First-principles data

## BaSmCuS3 (Cmcm), electrons
hybrid DFT (HSE06) results
Seebeck coefficient S at room temperature and doping concentration 1e+18 cm⁻³: -423 μV/K
Seebeck coefficient S at room temperature and doping concentration 1e+19 cm⁻³: -231 μV/K
Seebeck coefficient S at room temperature and doping concentration 1e+20 cm⁻³: -79 μV/K

## Na6WP4 (P63mc), electrons
r2SCAN with spin–orbit coupling results
remark: The undoped crystal's own electrons and holes change the coefficient by 10 μV/K or more up to 10¹⁸ per cm³ at 900 K, and the second set's often at heavier doping and lower temperature too. Those values hang on the gap, and on giving electrons and holes the same relaxation time. r2SCAN usually makes a gap too narrow. HSE06 gives these bands a gap of 1.80 eV
Seebeck coefficient S at room temperature and doping concentration 1e+18 cm⁻³: -639 μV/K
Seebeck coefficient S at room temperature and doping concentration 1e+19 cm⁻³: -442 μV/K
Seebeck coefficient S at room temperature and doping concentration 1e+20 cm⁻³: -248 μV/K
Seebeck coefficient S at room temperature and doping concentration 1e+21 cm⁻³: -85 μV/K

## NH₄LiBeF₄ (Pna2₁), negative charge carriers (e⁻)
HSE06 with spin–orbit coupling results
Seebeck coefficient S at room temperature and doping concentration 1e+18 cm⁻³: -438 μV/K
Seebeck coefficient S at room temperature and doping concentration 1e+19 cm⁻³: -245 μV/K
Seebeck coefficient S at room temperature and doping concentration 1e+20 cm⁻³: -85 μV/K

## ZnBeO₂ (I4̄2d), p-type transport
r2SCAN with spin–orbit coupling results
Seebeck coefficient S at room temperature and doping concentration 1e+18 cm⁻³: 639 μV/K
Seebeck coefficient S at room temperature and doping concentration 1e+19 cm⁻³: 443 μV/K
Seebeck coefficient S at room temperature and doping concentration 1e+20 cm⁻³: 266 μV/K
Seebeck coefficient S at room temperature and doping concentration 1e+21 cm⁻³: 141 μV/K

## CdBeS₂ (P4̄m2), p-type transport
HSE06 with spin–orbit coupling results
Seebeck coefficient S at room temperature and doping concentration 1e+18 cm⁻³: 534 μV/K
Seebeck coefficient S at room temperature and doping concentration 1e+19 cm⁻³: 340 μV/K
Seebeck coefficient S at room temperature and doping concentration 1e+20 cm⁻³: 167 μV/K
Seebeck coefficient S at room temperature and doping concentration 1e+21 cm⁻³: 49 μV/K

## Cu₄In₃AlSe₈ (P1), p-type transport
r2SCAN with spin–orbit coupling results
remark: The undoped crystal's own electrons and holes change the coefficient by 10 μV/K or more up to 10¹⁹ per cm³ at 600 K and up to 10²⁰ at 900 K, and the second set's often at heavier doping and lower temperature too. Those values, of which some even have their sign reversed, hang on the gap, and on giving electrons and holes the same relaxation time. r2SCAN usually makes a gap too narrow. HSE06 gives these bands a gap of 1.01 eV
Seebeck coefficient S at room temperature and doping concentration 1e+18 cm⁻³: 537 μV/K
Seebeck coefficient S at room temperature and doping concentration 1e+19 cm⁻³: 347 μV/K
Seebeck coefficient S at room temperature and doping concentration 1e+20 cm⁻³: 182 μV/K
Seebeck coefficient S at room temperature and doping concentration 1e+21 cm⁻³: 69 μV/K

## Bi₂MgTe₄ (R3̄m), negative charge carriers (e⁻)
r2SCAN with spin–orbit coupling results
remark: The undoped crystal's own electrons and holes change the coefficient by 10 μV/K or more up to 10¹⁸ per cm³ at 300 K, up to 10¹⁹ at 600 K and up to 10¹⁹ at 900 K, and the second set's often at heavier doping and lower temperature too. Those values hang on the gap, and on giving electrons and holes the same relaxation time. r2SCAN usually makes a gap too narrow. HSE06 gives these bands a gap of 0.16 eV
Seebeck coefficient S at room temperature and doping concentration 1e+18 cm⁻³: -204 μV/K
Seebeck coefficient S at room temperature and doping concentration 1e+19 cm⁻³: -96 μV/K
Seebeck coefficient S at room temperature and doping concentration 1e+20 cm⁻³: -41 μV/K

## Ca3Si2O7 (P21/c), electrons
r2SCAN with spin–orbit coupling results
Seebeck coefficient S at room temperature and doping concentration 1e+18 cm⁻³: -415 μV/K
Seebeck coefficient S at room temperature and doping concentration 1e+19 cm⁻³: -223 μV/K
Seebeck coefficient S at room temperature and doping concentration 1e+20 cm⁻³: -73 μV/K

## ordered Mg₀.₅Zn₀.₅O (P3m1), negative charge carriers (e⁻)
HSE06 with spin–orbit coupling results
Seebeck coefficient S at room temperature and doping concentration 1e+18 cm⁻³: -339 μV/K
Seebeck coefficient S at room temperature and doping concentration 1e+19 cm⁻³: -156 μV/K
Seebeck coefficient S at room temperature and doping concentration 1e+20 cm⁻³: -43 μV/K

## MgSn₂F₆ (P2₁/c), p-type transport
r2SCAN with spin–orbit coupling results
Seebeck coefficient S at room temperature and doping concentration 1e+18 cm⁻³: 733 μV/K
Seebeck coefficient S at room temperature and doping concentration 1e+19 cm⁻³: 535 μV/K
Seebeck coefficient S at room temperature and doping concentration 1e+20 cm⁻³: 339 μV/K
Seebeck coefficient S at room temperature and doping concentration 1e+21 cm⁻³: 159 μV/K

## rock salt thulium antimonide, negative charge carriers (e⁻)
hybrid DFT (HSE06) results
Seebeck coefficient S at room temperature and doping concentration 1e+18 cm⁻³: -5 μV/K
Seebeck coefficient S at room temperature and doping concentration 1e+19 cm⁻³: -5 μV/K
Seebeck coefficient S at room temperature and doping concentration 1e+20 cm⁻³: -5 μV/K
Seebeck coefficient S at room temperature and doping concentration 1e+21 cm⁻³: -8 μV/K

## Cu₃SbS₃ (P2₁2₁2₁), negative charge carriers (e⁻)
HSE06 with spin–orbit coupling results
Seebeck coefficient S at room temperature and doping concentration 1e+18 cm⁻³: -601 μV/K
Seebeck coefficient S at room temperature and doping concentration 1e+19 cm⁻³: -403 μV/K
Seebeck coefficient S at room temperature and doping concentration 1e+20 cm⁻³: -209 μV/K
Seebeck coefficient S at room temperature and doping concentration 1e+21 cm⁻³: -58 μV/K